compound  symmetry  functional  formation energy referenced to the P4̄3m phases of AlGa₃P₄ and AlGa₃As₄ [meV atom⁻¹]
AlGa3AsP3  R3m  PET-MAD-S 1.6 (machine-learned potential)  6.934